First-principles data

pristine W(110), surface W atom (bonded to 10 W, and to Si of the adsorbate; level with the adsorbate-free surface's top heavy atom) beside the adsorbed product of the step SiCl4 → SiCl3* + Cl*, surface coverage 0.88 nm⁻² / r2SCAN+rVV10 (remark: the product may have lower forms) / shortest W-W bond distance: 2.70 Å / d_max(W–W): 3.20 Å / W–Si bond length to the adsorbate: 2.43 Å